Simulation summary

compound  space group  functional  ΔHf [eV/atom]
Au2 In1 Ni1  P4/mmm, No. 123  r²SCAN  0.00